Computed values

Compound; Symmetry; Case; Theory; Remark; Computed band gap [eV]
NpFe2Si2; I4/mmm; -; r2SCAN meta-GGA; doubtful: it relaxed to a cell whose proportions differ from the given one's by over 8%; 0.0
Ag2In; Cmcm; -; DFT (PBEsol); -; 0.0
HfTiZnGa; I-4m2; (100)-oriented surface, 8.2 Å thick film; r2SCAN meta-GGA; -; 0.0
ordered Sr3In0.5Al0.5; I4/mmm; -; HSE06 hybrid DFT; -; 0.0
D03 Ta3W; -; -; HSE06 hybrid DFT; -; 0.0
AuCrTe2; R-3m; (11-20)-oriented surface, 5.9 Å thick film; HSE06 hybrid DFT; -; 0.0
Mg2RuH6; Fm-3m; -; TASK; -; 3.9
SrHOBr; P63mc; (11-20) surface, 10.4 Å film; WC; -; 4.2
BaPdBiSb; Cmcm; -; DFT (PBEsol); -; 0.0
TiIr5; Cmmm; (100)-oriented surface, 7.6 Å thick film; HISS; -; 0.0
NbRu5; Cmmm; (100) surface, 5.7 Å film; optB88-vdW; -; 0.0
Ir4Al; I4/m; (101) surface, 9.7 Å film; r2SCAN+SOC; -; 0.0